Calculated properties

DFT-r2SCAN predicts that Ag2 Cd1 S4 Zr1 (I-42m) (under biaxial strain of -0.5% in the (100) plane) has a cell volume per atom of 24.6 A^3/atom.
PET-OMAD-S (machine-learned potential) gives Cd4 Mg1 Se5 (I-4m2) an elastic stiffness constant C44 of 20.66 GPa, a ν_VRH of 0.371, a polycrystalline longitudinal sound velocity of 3.627 km/s, a polycrystalline transverse sound velocity of 1.641 km/s and an elastic Debye temperature θ_D of 182.0 K.
PET-OMat-S (machine-learned potential) gives Al3 Cu2 Sc1 (P6/mmm) a polycrystalline shear modulus in the Voigt-Reuss-Hill approximation of 67.01 GPa, an aggregate Young's modulus Y (VRH) of 163.7 GPa, an elastic stiffness constant C11 of 170.7 GPa, an elastic stiffness constant C12 of 48.37 GPa, an elastic stiffness constant C13 of 58.23 GPa and an elastic stiffness constant C33 of 217.7 GPa.
DFT-PBEsol gives Ga4 In1 P5 (I-4) a hole eff. mass (directional harmonic avg.) of 0.194 m_0, a polycrystalline shear modulus in the Voigt-Reuss-Hill approximation of 47.78 GPa, an aggregate Young's modulus Y (VRH) of 119.7 GPa, an elastic stiffness constant C11 of 134.7 GPa and an elastic stiffness constant C12 of 48.41 GPa.
DFT-PBEsol gives Al1 Mo1 W2 (P42/mmc) a cell volume per atom of 15.1 A^3/atom.
DFT-PBEsol predicts that TiRu2P2 (I4/mmm) has an electronic DOS in a window of about ±0.2 eV centered on the Fermi energy of 0.525 states/eV per atom, a polycrystalline shear modulus in the Voigt-Reuss-Hill approximation of 72.64 GPa, an aggregate Young's modulus Y (VRH) of 196.9 GPa, an elastic stiffness constant C11 of 376.8 GPa, an elastic stiffness constant C12 of 148.5 GPa and an elastic stiffness constant C13 of 149.0 GPa.
DFT-HSE06 predicts that Bi1 Li1 Sr1 (P-6m2) has a computed lowest direct bandgap of 0.938 eV.
N12 gives Nb4ZnSiC2 (P-6m2) an electronic DOS in a window of about ±0.2 eV centered on the Fermi energy of 0.431 states/eV per atom.